Computed values

The reaction [C8H17S]* + Ru(EtCp)2 → EtCp* + [C8H17S]Ru(EtCp) (Ru(EtCp)2 = bis(ethylcyclopentadienyl)ruthenium) at a full inhibitor layer of 1-octanethiol (bound by OctSH → C8H17S* + ½ H2; 5.6 per nm²) on clean TiN(100) (1.78 nm² supercell) was studied in optB88-vdW//r2SCAN+rVV10 (remark: not checked against measurements; from a constrained structure, not a true saddle; its electronic state is in doubt), where its activation barrier (from the adsorbed state) equals 13.44 eV. The reaction Al(iBu)3 → Al(iBu)2* + iBu* (Al(iBu)3 = triisobutylaluminium) on Cu(111) (clean surface) (1.48 nm² supercell) was studied in rev-vdW-DF2//r2SCAN+rVV10 (remark: r2SCAN+rVV10 missed its lab check on barriers), where its activation barrier (from the adsorbed state) equals 0.18 eV and its transition-state energy (relative to the separated reactants) equals -1.17 eV. The reaction O-[C4H12NSi]* + Hf(OiPr)4 → O-Hf(OiPr)3* + [C4H12NSi]OiPr (Hf(OiPr)4 = tetraisopropoxohafnium) at a full inhibitor layer of bis(dimethylamino)dimethylsilane (bound by SiMe2(NMe2)2 + H* → SiC4H12N* + C2H7N; 1.7 per nm²), less one molecule per cell, on non-crystalline HfO₂ with 6.7 surface OH groups per square nanometer (1.19 nm² supercell) was studied in rev-vdW-DF2//r2SCAN+rVV10 (remark: not checked against measurements; crowded by its periodic images; one patch of a glass that a learned potential made), where its activation barrier (from the adsorbed state) equals 1.47 eV. The reaction MoH2(C5H5)* + H2 → MoH3(C5H5)* + H* (with that H on an atom that held the fragment) on amorphous Si3N4 with 4.3 NH2 and 4.3 NH per nm², carrying the product of N-H* + MoCp2H2 → N-MoH2(C5H5)* + CpH (1.16 nm² cell) was studied in HSE06-D3(BJ)//r2SCAN+rVV10 (remark: not checked against measurements; includes a rearrangement of the surface; its edge-sharing tetrahedra may be unusually reactive; one patch of a glass that a learned potential made; the slab has a lower form), where its activation barrier (from the adsorbed state) equals 0.73 eV.